DFT results

According to r2SCAN meta-GGA, an extra Ir atom in amorphous HfAl2O5 (charge -1, mean over cells' lowest sites) (remark: a learned potential made the glass) has a net Bader charge of Ir of -0.62 e and a total magnetic moment of 0.0 Bohr magnetons.